compound & symmetry & case & theory & remark & result \\
\hline
bare TiN(100) & - & reaction RuCp2 → C10H9Ru* + H* (by C-H scission, on the surface's metal atoms; RuCp2 = bis(cyclopentadienyl)ruthenium) at a full inhibitor layer of acetylacetone (enol) (bound by Hacac → C5H7O2* + ½ H2; 3.4 per nm²), 1.78 nm² cell, gas at 10 Pa & transition-state theory on optB88-vdW//r²SCAN+rVV10 & not checked against measurements; from a constrained structure, not a true saddle; the final products' energy is unknown; with estimated vibrations & base-10 logarithm of the per-site net rate in s⁻¹ at 150 °C, assuming no competing reactions -59.5; base-10 logarithm of the per-site net rate in s⁻¹ at 250 °C, assuming no competing reactions -48.1; base-10 logarithm of the per-site net rate in s⁻¹ at 350 °C, assuming no competing reactions -40.3 \\
amorphous InGaZnO$_{4}$ generated with a cooling rate of 3 K/ps & - & Zn atom (bonded to 4 O at 1.90 to 2.10 Å), quenched, defect-free, sample ID 3 & LAK on r²SCAN geometries & such values missed their lab check; a learned potential made the glass & ⁶⁷Zn quadrupole coupling constant (C_Q) 25.5 MHz \\
CuAl$_{2}$ (copper dialuminide) & No. 140 & isolated [100] nanowire with a diameter of 0.43 nm, made, 6 atoms per unit cell, composition Al$_{4}$Cu$_{2}$, T = 300 K, transport along the wire axis & RPBE on rescaled r²SCAN geometries & not checked against measurements; partly reconstructed from the ideal cut & ballistic conductance G$_{b}$ 2.01 G₀; ballistic conductance per unit cross-sectional area 1.04 ×10¹⁵ S/m²; ballistic conductance per area normalized to the bulk value 1.11; bulk-normalized conductivity (CRTA, same τ as bulk) 0.898 \\
a-SiO$_{2}$ slab with 4.1 surface OH per nm² & - & ZrCl4 adsorbed, 1.45 nm² periodic slab model & rev-vdW-DF2//r²SCAN+rVV10 & not checked against measurements; one patch of a glass that a learned potential made; the slab has a lower form & E$_{ads}$ of the molecule (negative = bound) -1.04 eV \\
gas-phase ion-pair formation e⁻ + AlMe(OH)2 → Al(OH)2⁺ + CH3⁻ + e⁻ & - & - & ωB97M-V//ωB97X-D3(BJ) & not checked against measurements; a structure keeps a stray imaginary mode & 0 K thermochemical threshold energy 10.79 eV \\
gas-phase reaction [Y(SiMe3)3]2 → 2 Y(SiMe3)3 & - & - & a collision-limit estimate on r²SCAN-D4//PBE0-D3(BJ) & not checked against measurements & log10 of the upper limit to the high-pressure-limit rate constant (s⁻¹) at 200 °C -18.3; log10 of the upper limit to the high-pressure-limit rate constant (s⁻¹) at 300 °C -11.3; log10 of the upper limit to the high-pressure-limit rate constant (s⁻¹) at 400 °C -6.4 \\
bare Cu(111) surface & - & reaction SiMe3(NHSiMe3) → SiMe3* + NHSiMe3* (SiMe3(NHSiMe3) = hexamethyldisilazane), 0.88 nm² periodic slab model & rev-vdW-DF2//r²SCAN+rVV10 & r2SCAN+rVV10 missed its lab check on barriers; crowded by its periodic images & activation energy from the adsorbed state 1.68 eV; apparent activation energy relative to the separated reactants 1.05 eV \\
an O vacancy in amorphous In-Ga-Zn oxide (In:Ga:Zn = 3:1:2) & - & 168-atom sample no. 2 & HSE06 (relaxed in HSE06) + transition-state theory with r²SCAN prefactors & a learned potential made the glass; not checked against measurements & log10 D$_{eff}$ [cm²/s] (T = 100 °C, E$_{F}$ = CBM, trapping at q = 0) -21.2; log10 D$_{eff}$ [cm²/s] (T = 200 °C, E$_{F}$ = CBM, trapping at q = 0) -17.2; log10 D$_{eff}$ [cm²/s] (T = 300 °C, E$_{F}$ = CBM, trapping at q = 0) -14.6; log10 D$_{eff}$ [cm²/s] (T = 400 °C, E$_{F}$ = CBM, trapping at q = 0) -12.8 \\
the reaction Mo(N(CH3)2)* → Mo* + N(CH3)2* on Mo/N-terminated β-Mo2N(001) & - & - & harmonic transition-state theory on r²SCAN+rVV10//rev-vdW-DF2 & the same calculation in rev-vdW-DF2 missed its lab check on barriers & lg(k$_{fwd}$/s⁻¹) at 200 °C 5.1; lg(k$_{fwd}$/s⁻¹) at 300 °C 6.4; lg(k$_{fwd}$/s⁻¹) at 400 °C 7.4; log10 of the reverse rate constant in s⁻¹ at 300 °C, per site at unit coverages 11.5 \\
GaAs & F-43m & Zr on Ga's site at the antiphase boundary on (110), after sliding sideways from the ideal structure, charge +1, relative to its site in the bulk & HSE06 on r²SCAN geometries (VASP) & not checked against measurements & site energy ΔE with a coordination shell of 1 Ga and 3 As, 0.9 Å from the central plane of the planar defect 0.573 eV; segregation energy at a site with 4 arsenic neighbours, 3.0 Å from the fault centre -0.068 eV \\
bare Ru(0001) surface & - & tricarbonyl(trimethylenemethane)ruthenium adsorbed on a full inhibitor layer of pentanenitrile (bound by BuCN → C5H8N* + ½ H2; 2.5 per nm²), 1.57 nm² supercell, gas pressure 10 Pa & transition-state theory on optB88-vdW//r²SCAN+rVV10 & not checked against measurements; with estimated vibrations & log10 of the equilibrium site occupancy (fraction of sites) by the intact molecule at 250 °C, neglecting reactions -6.3 \\
a-HfO$_{2}$ slab with 6.7 surface OH per nm² & - & reaction [C2H3O2]* + HfCp2Me2 → Me* + [C2H3O2]Hf(C5H5)2Me* (HfCp2Me2 = bis(cyclopentadienyl)dimethylhafnium) at a full inhibitor layer of acetic acid (bound by AcOH + OH* → C2H3O2* + H2O; 6.7 per nm²), less one molecule per cell,, 1.19 nm² periodic slab model & ωB97M-V//r²SCAN+rVV10 & not checked against measurements; an unconfirmed saddle; one patch of a glass that a learned potential made & apparent activation energy relative to the separated reactants 0.64 eV; activation energy from the adsorbed state 1.50 eV \\
Si (silicon) & - & Sb-vacancy complex ($\mathrm{Sb_{Si}}$–$\mathrm{V_{Si}}$), μ$_{tot}$(q = +1) = 0 μB, μ$_{tot}$(q = 0) = 1 μB & DD-r²SCAN + one-dimensional multiphonon theory with HSE06 coupling & the spin is unsure; such values missed their lab check badly, and real capture can be far faster & direct NMP hole capture cross section, 300 K, charge state 0 2.3e-14 cm² \\
second transition state in the aqueous cleavage of the Zr-O bond of Zr(OH)3-OSi(OH)3 (a cluster model of a silicate of Zr) by F⁻ & - & 3 further explicit waters, etchant at 1 mol/L, a path on which the metal first binds the new group; at this point: 2 H transfers & ωB97M-V/SMD//B3LYP-D4 & - & Wiberg bond order (WBO) of the zirconium–oxygen bond to the leaving group 0.35; IAO atomic charge at the Zr centre 1.75 e; charge of the departing O atom in the intrinsic atomic orbital basis -0.96 e \\
gaseous TiF4(OMe2) & - & name: (dimethyl ether)tetrafluorotitanium & binary-encounter-Bethe (BEB) theory on Hartree-Fock orbitals with an ωB97M-V threshold & not checked against measurements; Hartree-Fock's electronic state may differ from DFT's & total ionisation cross section σ$_{ion}$ for 100 eV electrons 12.7 Å²; total ionisation cross section σ$_{ion}$ for 200 eV electrons 11.5 Å²; total ionisation cross section σ$_{ion}$ for 500 eV electrons 7.44 Å²; total ionisation cross section σ$_{ion}$ for 1000 eV electrons 4.70 Å² \\
MoO$_{2}$Br$_{2}$ adsorbed on the Mo(110) surface precovered with 7.1 × 10^14 NH/cm² & - & periodic surface cell of 1.12 square nanometres & r²SCAN+rVV10//rev-vdW-DF2 & the same calculation in rev-vdW-DF2 missed its lab check on clean surfaces; the layer rearranges into a higher form than its reference, and a lower one may exist; the layer has a lower arrangement that the search missed; the search may have missed a lower arrangement of the layer & energy of adsorption (negative = exothermic) -5.34 eV \\
baddeleyite (zirconium dioxide) & - & Sb substitutional on Zr ($\mathrm{Sb_{Zr}}$), q = +1, defect density 1×10²⁰ cm⁻³, without phonon-carrier scattering, orientational average & PBEsol (partly with r²SCAN force constants) + T-matrix and Boltzmann transport & the same calculation in r2SCAN missed its lab check on dopants that give free carriers; the defect's scattering is probably a little low; the host's anharmonic force constants fit less well than usual & relative reduction in κ$_{ph}$ (300 K) 16 %; defect-induced thermal resistivity at room temperature 18 m K/kW \\
He + Rb system (two neutral atoms in free space) & - & lowest electronic state found, relative to the separated-atom limit & scalar-relativistic Hartree-Fock & not checked against measurements & interaction energy at a separation of 0.07 Å 8900.2 eV; interaction energy at a separation of 0.1 Å 5218.1 eV; interaction energy at a separation of 0.125 Å 3631.3 eV; interaction energy at a separation of 0.15 Å 2636.9 eV; interaction energy at a separation of 0.2 Å 1518.3 eV; interaction energy at a separation of 0.25 Å 962.1 eV \\
Ge(111) with a single hydrogen atom chemisorbed on each first-layer germanium atom & - & etch step (*Ge)GeHCl2 + HF(g) → *GeH + GeHCl2F(g) (HF breaking the last Ge-Ge back bond), lateral cell size: 1.25 nm² & r²SCAN+rVV10 & - & length of the new germanium–hydrogen bond in the reaction product 1.54 Å \\
SiOC(CF3)(CHC(CF3)(O)) adsorbed on Rh(111) & - & - & RPBE//rev-vdW-DF2 & the same calculation in rev-vdW-DF2 missed its lab check & formation energy relative to H$_{2}$O(g), CH$_{4}$(g), SiH$_{4}$(g), HF(g) and H$_{2}$(g) 10.45 eV \\
gaseous SnF2(NH2) & - & name: amidodifluorotin & ωB97M-V//ωB97X-D3(BJ) & - & change in anion energy upon geometry optimization from the neutral structure -0.62 eV \\
gas-phase dissociation AlEt2Cl → AlEt2 + Cl & - & - & r²SCAN-D4//ωB97X-D3(BJ) & not checked against measurements & bond dissociation energy at 0 K 5.20 eV \\
HfSiO$_{4}$ (hafnium orthosilicate) & No. 141 & Al substitutional on Si ($\mathrm{Al_{Si}}$), charge -1, D2d symmetry, atom: the defect's Al, with 4 O as neighbours & r2SCAN & - & highest local vibrational mode (LVM) frequency with only this atom allowed to move 675 cm^-1; Einstein wavenumber along the intermediate principal axis (all other atoms fixed) 514 cm^-1; Einstein wavenumber along the softest principal axis (all other atoms fixed) 514 cm^-1 \\
free-standing (100) slab of nonpolar orthorhombic (Pbcn) Hf$_{0.5}$Zr$_{0.5}$O$_{2}$ with 5 cation layers & - & Miller indices referred to a 4.9 × 5.7 × 5.2 Å cell, alternating Hf and Zr planes, clean surface & r²SCAN+rVV10 & not checked against measurements & eff. coordination no., cation layer 1 from the surface, avg. of both faces 4.7; eff. coordination no., cation layer 2 from the surface, avg. of both faces 5.9; eff. coordination no., cation layer 3 from the surface, avg. of both faces 5.9 \\